Computed values

DFT (r2SCAN) gives Sc2Mg [C2/m, monoclinic] a field gradient Vzz (Mg) of -1.15 ×10²¹ V/m², a field gradient's asymmetry (Mg) of 0.19, a quadrupole coupling size (Mg) of 5.55 MHz and a highest NQR line (Mg) of 1.65 MHz.